Calculated properties

r²SCAN gives the (081) surface of Nb3W2B6 in Cmmm a specific surface energy of 2.72 J/m².

r²SCAN predicts that the Sc₃Ga₂Ge₃ (110) surface in I4cm has a specific surface energy of 1.03 J/m².

r2SCAN+rVV10 gives the ordered Mg₀.₅Hg₀.₅Te (101) surface in I4̄2d a specific surface energy of 0.44 J/m².

r²SCAN gives the Hf₂NiP (100) surface in P2₁/m (spin polarisation off) a specific surface energy of 2.14 J/m².